Simulation summary

| Compound | Symmetry | Theory | Remark | Highest zone-center phonon frequency [cm-1] |
|---|---|---|---|---|
| SnGeTe2 | Pm | DFT (LDA) | without LO-TO splitting | 134 |
| Zn2SeTe | R3m | Stillinger-Weber (force field) | without LO-TO splitting | 314 |
| HfWS4 | Pc | PET-MAD-S 1.6 (machine-learned potential) | without LO-TO splitting | 443 |
| hexagonal CaZrNi6Si4 | P6/mmm | MACE-MPA-0 (machine-learned potential) | without LO-TO splitting | 392 |